Simulation summary

crystal  symmetry  case  theory  remark  result
PtPd3Te8  C2/m  neutral Pt-on-Pd antisite (site 2 of 2), 36-atom cell  GGA-PBEsol  -  density of states within about 0.4 eV of the Fermi level 0.438 states/eV per atom
Ni2Pd6FeMn7  C2  -  HSE  not the ground state  magnetic moment 2.28 μB per atom
SnSi3  Pm  neutral Sn vacancy (site 1 of 3), 24-atom cell, Si-rich  HSE  doubtful: it includes the strain energy of another functional's geometry  formation energy 1.66 eV
AlY2MgN  P4/mmm  oxygen-on-nitrogen substitution (ON), 1 in 8  v2-sregTM  -  density of states within about 0.4 eV of the Fermi level 0.266 states/eV per atom
AlCu3Co (110) surface  I4mm  5.6 Å film  GGA-PBEsol  -  density of states within about 0.2 eV of the Fermi level 0.744 states/eV per atom; spin polarisation near the Fermi level -44.14 %; largest spin moment on one atom 1.752 μB
CoVGe (100) surface  Pnma  11.9 Å film  r²SCAN  -  density of states within about 0.2 eV of the Fermi level 0.594 states/eV per atom
IrAsTe  -  (010)-oriented slab, about 12 Å thick  optB88-vdW  -  electron affinity 4.60 eV
GaIn4P2Sb3  P1  aluminum-on-indium substitution (AlIn) (site 1 of 4), 1 in 16  DFT-LDA  doubtful: it includes the strain energy of another functional's geometry  substitution energy -0.41 eV